Computed values

Crystal  System  Functional  Remark  Segregation energy referenced to the identical defect in bulk CoSi2 (negative values favor segregation) [eV]
diffusion of the Si self-interstitial along the coincidence interface of Si-terminated CoSi2(111) with N-terminated WC-type TaN(0001)  matched at 7:12 surface cells, rotated by 10.9°, TaN strained by -2.2% and -2.2%  RPBE  the same calculation in r2SCAN missed its lab check; an idealized interface; the defect's lowest form includes an antisite, and might come apart; a lower structure may exist; the clean interface may be only metastable  -1.91
diffusion of the Si self-interstitial along the Σ5 (310)[001] symmetric tilt grain boundary in fluorite CoSi2  -  GGA-PBEsol  not checked against measurements; the defect's lowest form includes an antisite, and might come apart  -1.26